{"compound": "rhombohedral yttrium selenide fluoride", "space_group": "R-3m", "method": "DFT (r2SCAN)", "effective mass of electrons in the (001) plane [mₑ]": 0.54, "electron effective mass along c [mₑ]": 0.72}
{"compound": "Sr2NF", "space_group": "R3m", "method": "DFT (r2SCAN)", "effective mass of electrons in the (001) plane [mₑ]": 0.34, "electron effective mass along c [mₑ]": 0.45}
{"compound": "β-RbSmMo2O8", "method": "DFT (r2SCAN)", "electron effective mass along c [mₑ]": 2.2, "electron effective mass along a [mₑ]": 2.3}
{"compound": "monoclinic HfTiI6", "space_group": "C2/m", "method": "r2SCAN+U+rVV10", "electron effective mass along c [mₑ]": 0.47, "electron effective mass along the b axis [mₑ]": 10, "electron effective mass along a [mₑ]": 13}
{"compound": "monoclinic MgCl2·10H2O", "space_group": "C2/m", "method": "r2SCAN+rVV10", "electron effective mass along the b axis [mₑ]": 0.44, "effective mass mn* for electrons 8° away from the c axis [mₑ]": 0.47, "me* (8° from a*) [mₑ]": 0.49}
{"compound": "C11H14N2O4", "space_group": "P21", "method": "r2SCAN+rVV10", "effective mass of electrons at an angle of 7° to the crystallographic a axis [mₑ]": 13, "electron effective mass along the b axis [mₑ]": 25, "electron effective mass in a direction tilted 7 degrees from the perpendicular to the ab plane [mₑ]": 28}
{"compound": "orthorhombic CsNaSnO3", "space_group": "Cmcm", "method": "DFT (r2SCAN)", "electron effective mass along c [mₑ]": 0.33, "electron effective mass along the b axis [mₑ]": 0.42, "electron effective mass along a [mₑ]": 0.48}
{"compound": "tetragonal Ca6MoO8", "space_group": "I4/mmm", "method": "r2SCAN+U", "effective mass of electrons in the (001) plane [mₑ]": 2.0}